* Ir<sub>2</sub>PtNi in I-4m2, #119: HSE minimum optical phonon frequency ω<sub>min</sub> at the Γ point (imaginary modes negative) 139.0 cm^-1